Q: What does LAK on r2SCAN geometries give for an In atom (bonded to 5 O; 3.48 Å from the defect) at interstitial H (charge -1; as H on metal; nearest metals Ga at 1.7 Å, Zn at 1.9 Å, Ga at 2.4 Å, Ga at 2.6 Å and Ga at 3.2 Å) in amorphous phase of InGaZnO₄ (3 K/ps quench) (remark: such values missed their lab check, which had only other elements; a learned potential made the glass; usually not the lowest form at this charge)?
A: The C_Q(¹¹⁵In) is 168 MHz.